Simulation summary

## (101) face of α-cristobalite (SiO$_2$) bearing 4.9 single silanols (≡Si–OH) per square nanometre, reaction O-H* + Nb(OEt)5 → O-Nb(OEt)4* + EtOH (first ligand exchange), 1.63 nm² supercell
rev-vdW-DF2//r2SCAN+rVV10 results
remark: not checked against measurements
pre-reaction adsorption energy (negative = energetically favorable): -1.45 eV
E$_{rxn}$ (non-interacting reactants to non-interacting products): -0.81 eV
final-state energy with the by-product desorbed, referenced to the isolated reactants (best site found): -1.22 eV
energy change on going from infinitely separated reactants to surface-bound products, before any desorb: -1.77 eV
energy of desorption of the volatile reaction product: 0.96 eV

## (100)-oriented silicon (2×1 surface, 1 NH$_2$ + 1 H on each dimer, all NH$_2$ on one side of the dimer row), etch step (*Si)2(*SiH)Si(NH2) + HCl(g) → (*Si)2SiCl(NH2) + *SiH2 (HCl breaking the Si-Si dimer bond), 1.18 nm² surface cell
HSE06-D3(BJ)//r2SCAN+rVV10 results
remark: not checked against measurements; a proton is already shared or passed in the adsorbed state
energy of adsorption before reaction (negative = favourable): -0.97 eV

## Ge(100) (2×1) dimer surface, one OH and one H per dimer, OH on the same-side atom of successive dimers, reaction O-H* + Sn(NMe2)4 → O-Sn(NMe2)3* + HNMe2 (first ligand exchange), 1.28 nm² surface cell
ωB97M-V//r2SCAN+rVV10 results
remark: not checked against measurements
ΔE$_{ads}$ before reaction (negative if bound): -1.13 eV
reaction energy with both reactants and products at infinite separation: -1.11 eV
best-site reaction energy including product desorption, from separated reactants to separated products (best of the sites found): -1.16 eV
reaction energy excluding product desorption (separated reactants to adsorbed products): -1.50 eV
desorption energy of the volatile product: 0.39 eV

## (0001) surface of fluorinated α-Al$_2$O$_3$, 10.2 F atoms/nm², ligand transfer F* + BCl3 → Cl* + BFCl2, which hands Cl to a top Al atom (originally bonded to 2 O and 2 F; already with 1 Cl in place of as many F), 1.37 nm² surface cell
r2SCAN+rVV10 results
remark: not checked against measurements; the starting surface has a lower form
adsorption energy of the reactant in the initial state, negative when bound: -0.51 eV
energy of the separated products relative to the separated reactants: 0.68 eV
E(adsorbed products) − E(separated reactants): 0.34 eV
energy to desorb the gaseous product: 0.34 eV